Computed values

1. Rb2Fe2P2O9 in P-1: PBE+U E_form -2.39 eV per atom
2. MoSn2Te6 in R-3: PET-OMat-S (machine-learned potential) (remark: doubtful: it includes the strain energy of another functional's geometry) E_form -0.13 eV per atom
3. BaLaAg10 in Pmmm: PBEsol E_form -0.04 eV per atom
4. Si2C3 in R3m: LDA (remark: doubtful: it includes the strain energy of another functional's geometry) E_form 0.48 eV per atom
5. V4Cr3AgO12 in P1: PBE+U E_form -2.15 eV per atom
6. ordered PtSn0.5Si0.5 in Pmc2_1: PET-MAD-S 1.6 (machine-learned potential) E_form -0.54 eV per atom
7. CsTl2FeF5 in P4/mbm: PBE+U E_form -2.36 eV per atom
8. Ba2RuSnO6 in P4/mmm: PBE (remark: not the ground state) E_form -1.93 eV per atom
9. Ta2MoSi6 in C222: PBEsol E_form -0.56 eV per atom
10. Cd6S5Te in P3m1: PBE (remark: doubtful: it includes the strain energy of another functional's geometry) E_form -0.59 eV per atom
11. Li2GaAlTe4 in I-4: PBE E_form -0.68 eV per atom
12. ZrSiC2 in P3m1, P3m1 ordered phase, 38% dissimilar pairs: PBE (remark: doubtful: it includes the strain energy of another functional's geometry) E_form -0.04 eV per atom
13. La2Ag2Ti3O10 in I4/mmm: MACE-MPA-0+D3(BJ) (machine-learned potential) E_form -2.86 eV per atom
14. Y2InGaO6 in P-6m2: PBEsol E_form -2.70 eV per atom
15. ScBiO2S in I4mm: PBEsol E_form -1.98 eV per atom
16. PdNiSn2 in Pmn2_1: PBEsol E_form -0.39 eV per atom